Compound & Symmetry & Functional & Result \\
\hline
CaCrH₅ & No. 62 & r²SCAN & abs(CQ) for Cr 7.06 MHz; maximum chromium nuclear quadrupole resonance (NQR) frequency 4.01 MHz \\
Rb₂Tl₃InCl₆ & No. 12 & r2SCAN+rVV10 & abs(CQ) for In 14.9 MHz; maximum indium nuclear quadrupole resonance (NQR) frequency 2.47 MHz \\
Mg2InGa3 & C2/c & r²SCAN & abs(CQ) for In 40.3 MHz; maximum indium nuclear quadrupole resonance (NQR) frequency 6.65 MHz \\
KSrMnCl₆ & No. 15 & r2SCAN+U+rVV10 & abs(CQ) for Sr 38.2 MHz; maximum strontium nuclear quadrupole resonance (NQR) frequency 6.37 MHz; zz component of the Mn electric-field-gradient tensor in its principal axis system -5.25 ×10²¹ V/m²; quadrupole asymmetry parameter for manganese 0.05; abs(CQ) for Mn 41.9 MHz; maximum manganese nuclear quadrupole resonance (NQR) frequency 12.6 MHz \\
Sc₂ZrMoO₈ & No. 65 & r²SCAN & abs(CQ) for Zr 67.1 MHz; maximum zirconium nuclear quadrupole resonance (NQR) frequency 18.2 MHz; zz component of the Mo electric-field-gradient tensor in its principal axis system -6.71 ×10²¹ V/m²; quadrupole asymmetry parameter for molybdenum 0.79; abs(CQ) for Mo 3.57 MHz; maximum molybdenum nuclear quadrupole resonance (NQR) frequency 0.978 MHz \\
Ba₂YCu₂InO₇ & No. 123 & r2SCAN+U & abs(CQ) for In 641 MHz; maximum indium nuclear quadrupole resonance (NQR) frequency 107 MHz \\
Hf3Zn3N & Fd-3m & r²SCAN & abs(CQ) for N 0.334 MHz; maximum nitrogen nuclear quadrupole resonance (NQR) frequency 0.250 MHz \\
LaBrCl₂ & No. 11 & r2SCAN+rVV10 & abs(CQ) for Br 51.3 MHz; maximum bromine nuclear quadrupole resonance (NQR) frequency 27.5 MHz \\
Gd₂Zn₆Ge₃ & No. 189 & r²SCAN & abs(CQ) for Ge 17.5 MHz; maximum germanium nuclear quadrupole resonance (NQR) frequency 2.89 MHz \\
NaCa₂GaF₈ & No. 65 & r²SCAN & abs(CQ) for Ca 1.82 MHz; maximum calcium nuclear quadrupole resonance (NQR) frequency 0.381 MHz; zz component of the Ga electric-field-gradient tensor in its principal axis system 2.76 ×10²¹ V/m²; quadrupole asymmetry parameter for gallium 0.66; abs(CQ) for Ga 11.4 MHz; maximum gallium nuclear quadrupole resonance (NQR) frequency 6.10 MHz \\
K2AsH & Cmcm & r2SCAN+rVV10 & abs(CQ) for As 216 MHz; maximum arsenic nuclear quadrupole resonance (NQR) frequency 108 MHz; zz component of the H electric-field-gradient tensor in its principal axis system 1.40 ×10²¹ V/m²; quadrupole asymmetry parameter for hydrogen 0.00; abs(CQ) for H 0.096 MHz; maximum hydrogen nuclear quadrupole resonance (NQR) frequency 0.072 MHz \\
InCrSnCl₆ & No. 149 & r2SCAN+U+rVV10 & abs(CQ) for Cl 19.6 MHz; maximum chlorine nuclear quadrupole resonance (NQR) frequency 11.3 MHz \\
Sr₂Cu₂AsP & No. 187 & r²SCAN & abs(CQ) for As 16.8 MHz; maximum arsenic nuclear quadrupole resonance (NQR) frequency 8.41 MHz; zz component of the P electric-field-gradient tensor in its principal axis system -2.40 ×10²¹ V/m²; quadrupole asymmetry parameter for phosphorus 0.00 \\
C₁₁H₁₂ClNO₄ & No. 2 & r2SCAN+rVV10 & abs(CQ) for Cl 7.36 MHz; maximum chlorine nuclear quadrupole resonance (NQR) frequency 4.20 MHz \\
SrMnIrSi₂ & No. 119 & r²SCAN & abs(CQ) for Mn 4.20 MHz; maximum manganese nuclear quadrupole resonance (NQR) frequency 1.26 MHz; zz component of the Si electric-field-gradient tensor in its principal axis system 2.67 ×10²¹ V/m²; quadrupole asymmetry parameter for silicon 0.47 \\
SrNiRhSn₂ & No. 129 & r²SCAN & abs(CQ) for Ni 10.6 MHz; maximum nickel nuclear quadrupole resonance (NQR) frequency 5.30 MHz; zz component of the Rh electric-field-gradient tensor in its principal axis system 0.83 ×10²¹ V/m²; quadrupole asymmetry parameter for rhodium 0.00 \\